Task: estimate the HISS result for the (110) face of Rh2NiGe in #225 (6.2 Å film) (remark: doubtful: the cells may be in different spin or electronic states, so their differences needn't come from the stated change).
Answer: net spin moment 0.50 μB per atom

Q: What does HSEsol give for Pt4Ni5 in #139 (remark: doubtful: the cells may be in different spin or electronic states, so their differences needn't come from the stated change)?
A: The net spin moment is 0.70 μB per atom.

Task: estimate the HSEsol result for the (001) face of FeZn2 in #141 (5.4 Å film).
Answer: net spin moment 0.90 μB per atom

Task: estimate the r²SCAN result for the (11-20) face of CoAg3Cu2 in #156 (8.2 Å film).
Answer: net spin moment 0.31 μB per atom